[DFT (LDA)] SrTiO3–SrHfO3 perovskite superlattice with (111) orientation, 2 and 2 cation planes in turn, stress-free, space group Pc, pseudocubic axes a ≤ b ≤ c, single domain at 0 K and fixed strain (remark: the same calculation in r2SCAN+rVV10 missed its lab check; omits the quantum motion that keeps real SrTiO3 non-polar): average static dielectric constant = 79.1, zero-frequency relative permittivity along the layer normal = 58.7, static dielectric constant along a = 78.3, static permittivity ε_b = 79.6, total (ionic + electronic) dielectric constant in the c direction = 79.6
[DFT-r2SCAN] tetragonal-phase ZrO2 with space group P42/nmc, clamped to the polar phase's (011) plane at 0% biaxial strain, in its own lowest orientation (remark: the same calculation in r2SCAN+rVV10 missed its lab check): one third of the trace of the static dielectric tensor at fixed strain = 61.5, strain-clamped static relative permittivity normal to the film, fourfold axis perpendicular to the film normal = 85.5, lowest principal static dielectric constant at constant strain = 17.7, intermediate principal component of the static permittivity tensor (clamped) = 81.5, largest principal static dielectric constant at fixed strain = 85.5